DFT results

* ordered Rb0.5K0.5Cl2 [P-1, #2]: hybrid DFT (HSE06) calculated E_gap 3.8 eV
* CaCu2Bi2O4Se2 [I4/mmm, #139], neutral missing Se atom, 33 atoms per supercell: r2SCAN+D3(BJ) mean density of states in a window of roughly ±0.4 eV centred on E_F 0.470 states/eV per atom
* SrPtZn(11-20) [P-6m2, #187], d_slab = 6.5 Å: DFT-PBEsol electron work function 3.4 eV
* Mg2FeO4 [Fddd], neutral Fe-on-Mg antisite, 28-atom cell: DFT-PBEsol (remark: doubtful: it relaxed to a cell whose proportions differ from the given one's by over 8%) mean density of states in a window of roughly ±0.4 eV centred on E_F 0.394 states/eV per atom, spin polarisation of the electronic states near the Fermi level 47.84 %, total spin moment per cell 20.22 Bohr magnetons, highest spin magnetic moment among all atomic sites 3.437 Bohr magnetons
* Sc2NbSi2 [P4/mbm, #127]: r2SCAN+SOC (remark: doubtful: it includes the strain energy of another functional's geometry) formation energy from the elements -0.7 eV atom⁻¹
* PtNi5(110) [P4/mmm, #123], d_slab = 5.5 Å: optPBE-vdW (remark: doubtful: it includes the strain energy of another functional's geometry) surface energy σ 2.1 J/m²
* Ba4Pd4Li3AgZn4 [R3m]: DFT (r2SCAN) formation energy from the elements -0.4 eV atom⁻¹
* SmCuSi [P63/mmc], As substituting for Si, 1 in 8: DFT-PBEsol cell parameter a 4.102 Å, c 8.080 Å, avg. dopant–NN distance (3 neighbors) 2.417 Å, atomic volume change ΔΩ/Ω_0 -0.061 %
* Ca2Pt2Pd2P3(100) [I-4m2, #119], d_slab = 8.2 Å: PET-MAD-S 1.6 (machine-learned potential) surface energy σ 1.3 J/m²
* KLiHgF6(11-20) [P312, #149], d_slab = 5.4 Å: DFT (r2SCAN) ionization energy 8.2 eV
* Sn2HgBi2(100) [P-1, #2], d_slab = 13.2 Å: SCAN+rVV10 electron work function 4.4 eV
* Y4Ag3Zn(110) [P4/mmm, #123], d_slab = 10.1 Å: r2SCAN+D3(BJ) mean density of states in a window of roughly ±0.2 eV centred on E_F 0.867 states/eV per atom
* Ta3Au [P4/mmm, #123]: hybrid DFT (HSE06) mean density of states in a window of roughly ±0.2 eV centred on E_F 0.641 states/eV per atom, average Fermi velocity 4.790 10⁵ m/s
* Ti2TaGe(110) [P4/mmm, #123], d_slab = 9.4 Å: HSE12+SOC (remark: doubtful: it includes the strain energy of another functional's geometry) surface energy σ 2.1 J/m²
* Mn8Si(110) [I4/mmm, #139], d_slab = 10.4 Å: DFT-PBEsol (remark: doubtful) electron work function 4.8 eV
* MgCdHg2Te4(11-20) [R3m, #160], d_slab = 4.6 Å: WC ionization energy 5.3 eV
* Hf6VAs2 [P31m, #157], Nb incorporated on the Hf sublattice (12-fold site), substituted fraction x = 1/18: HSEsol mean density of states in a window of roughly ±0.4 eV centred on E_F 0.518 states/eV per atom
* NbFeIrAl [F-43m, #216]: r2SCAN+rVV10 mean density of states in a window of roughly ±0.2 eV centred on E_F 0.366 states/eV per atom, average Fermi velocity 3.368 10⁵ m/s, spin polarisation of the electronic states near the Fermi level 80.39 %, highest spin magnetic moment among all atomic sites 1.394 Bohr magnetons
* BaB6(110) [Pm-3m, #221], d_slab = 12.0 Å: vdW-DF3-opt1 (remark: doubtful: it includes the strain energy of another functional's geometry) surface energy σ 2.9 J/m²
* MgY3Co8 [R3m, #160], neutral missing Y atom (next to 12 Co and 4 Y), 36-atom supercell, elemental reference states: MACE-MPA-0 (machine-learned potential) ΔE_f 1.1 eV
* Mg2ZnHgSe4 [Cm, #8]: MS1 (remark: doubtful: the cell isn't fully relaxed) atomic volume 26 A^3/atom
* Y5Sc3 [P4mm, #99], neutral native Y interstitial, in the yttrium-rich limit, using a cell of 32 atoms: hybrid DFT (HSE06) (remark: doubtful: it includes the strain energy of another functional's geometry) ΔE_f 1.3 eV
* A15 Cr3Pt: hybrid DFT (HSE06) (remark: doubtful: it includes the strain energy of another functional's geometry) formation energy from the elements 0.9 eV atom⁻¹
* Cu2HgSiS4 [Pmn21], Co substituting for Hg, 1 in 4: MACE-MPA-0 (machine-learned potential) substitution energy 0.3 eV
* Hf8Si(100) [I4/mmm, #139], d_slab = 9.3 Å: DFT-PBEsol electron work function 3.7 eV
* L12 FePd3 [Pm-3m], Na substituting for Pd, 1 in 24: DFT-PBEsol substitution energy 1.2 eV
* AgCu6 [R-3], Zn substituting for Ag, 1 in 4: DFT (r2SCAN) substitution energy -0.7 eV
* CaYPd4In2 [P-6m2, #187], Ba incorporated on the Ca sublattice, substituted fraction x = 1/4: hybrid DFT (HSE06) substitution energy 0.6 eV
* YAsTe [P4/nmm, #129], neutral Y on the Te site, 48-atom supercell, elemental reference states: DFT-PBEsol (remark: doubtful: the cells may differ in a second way, such as a distortion that only some of them made, so their differences needn't come from the stated change) ΔE_f 1.6 eV
* Ti2Si [I4/mcm]: SCAN+rVV10 calculated E_gap 0.0 eV
* MnNi3Se4 [P-43m, #215]: optB86b-vdW mean density of states in a window of roughly ±0.4 eV centred on E_F 0.660 states/eV per atom
* Pb4S2SeTe [C2], neutral Pb interstitial, 32-atom cell: DD-RSH-CAM calculated max. energy gap near E_F 0.292 eV, calculated ε(lowest unoccupied) − ε(highest occupied) 0.292 eV